Computed values

Ca2La3H13 (C2/m) by DFT-r2SCAN => density 4.06 g/cm3, cohesive energy (E_coh) 3.26 eV/atom
PbCu2SiS4 (P3_1) by DFT-r2SCAN => calculated E_gap 1.6 eV; vs observed: PbCu2SiS4 (α, trigonal): band gap 1.69 eV
+3% strained Ge(111) with a mixed 2:1 CF3/As termination by DFT-PBEsol (remark: counted from the hydrogen-terminated face) => additional surface stress 0.308 N/m
iridium diboride (Pmmn) by r²SCAN+rVV10 => heat of formation -0.1 eV/atom
ThRhSn (P-62m) by DFT-r2SCAN => density 11.11 g/cm3, energy above the convex hull of competing phases -112 meV per atom, cohesive energy (E_coh) 5.83 eV/atom, total DOS at the Fermi energy 0.22 per eV per atom
NeArAs4O6 (Cm) by vdW-DF3-opt2 => magnetic moment 0.0 μB/atom
InP doped with zinc to 2×10¹⁶ cm⁻³ and strained by +0.2% by VASP (PBEsol) => BE 38.3 meV, rms radial extent 2.85 nm, temperature of free-carrier freeze-out 106 K
Zn3Be2Se5(100) slab (C2) by DD-RSH-CAM, with the vacuum from r²SCAN => ionization energy (IE) calculated with the DD-RSH-CAM hybrid functional 6.29 eV, electron affinity χ calculated with DD-RSH-CAM 2.40 eV